DFT results

## Ir in place of one Si atom 2.8 Å below the Si/Ti-terminated C54-TiSi2(131) surface, axes a < b < c, Ir relaxes off the site
rev-vdW-DF2 results
Ir height above the topmost atoms of the clean surface: -1.79 Å
off-centre displacement of the iridium atom: 1.21 Å
nearest Ir–Si separation: 2.48 Å
nearest Ir–Ti separation: 2.57 Å
atoms-in-molecules (AIM) charge of iridium: -1.54 e
greatest distance moved by a host atom: 1.16 Å

## Ir in place of one Si atom in the top plane of the Si-terminated tetragonal WSi2(112) surface, Ir relaxes off the site
rev-vdW-DF2 results
remark: metastable, as the impurity lies over 1 eV lower away from the site
Ir height above the topmost atoms of the clean surface: -0.42 Å
off-centre displacement of the iridium atom: 0.99 Å
nearest Ir–Si separation: 2.29 Å
nearest Ir–W separation: 2.59 Å
atoms-in-molecules (AIM) charge of iridium: -1.51 e
greatest distance moved by a host atom: 0.52 Å

## Ir_Ru in the outermost atomic layer of Ru(101̄1)
rev-vdW-DF2 results
Ir height above the topmost atoms of the clean surface: 0.02 Å
off-centre displacement of the iridium atom: 0.02 Å
nearest Ir–Ru separation: 2.57 Å
atoms-in-molecules (AIM) charge of iridium: -0.37 e
greatest distance moved by a host atom: 0.02 Å